First-principles data

Task: estimate the GGA-PBEsol result for Zr impurity at the Σ9 (114)[1-10] symmetric tilt grain boundary in face-centered cubic Cu (one solute atom per 1.08 nm²) (remark: only its sign in r2SCAN was checked against measurements).
Answer: Rice-Wang embrittlement energy per solute atom, signed negative for embrittlers and positive for cohesion enhancers, solute at its lowest-energy site on either fracture surface 0.27 eV